Li2IrCl6 in R-3; hybrid DFT (HSE06); largest spin moment on one atom 0.669 μB
Al2Cu in P21/m, monoclinic, (010)-oriented surface, 7.0 Å slab; DFT (r2SCAN); work function 4.20 eV
NaBiZr2O6 in R3, rhombohedral, Sn_Bi center, substituted fraction x = 1/4; LMBJ; net spin moment of the cell 1 μB; largest spin moment on one atom 0.458 μB
Pb2CdSnSe4 in R3m, rhombohedral, (11-20)-oriented surface, 10.5 Å slab; HSE12; electron affinity 3.89 eV
CoO8Cl2, Se_Cl center in a sheet, substituted fraction x = 1/6; hybrid DFT (HSE06) (remark: doubtful); electron affinity 7.70 eV
In2Ga5As2Sb5 in Imm2, orthorhombic, As_Sb[0] center (next to 4 Ga), supercell of 28 atoms; hybrid DFT (HSE06); calculated gap between filled and empty levels 0.054 eV
BaCoF6 in R-3m, rhombohedral, (11-20)-oriented surface, 3.6 Å slab; DFT (PBEsol); largest spin moment on one atom 0.766 μB
Mg2CuTeO6 in P1, triclinic, V_Mg[0] center (5-fold site), supercell of 30 atoms; DSH; calculated gap between filled and empty levels 1.199 eV; net spin moment of the cell 3 μB; largest spin moment on one atom 0.930 μB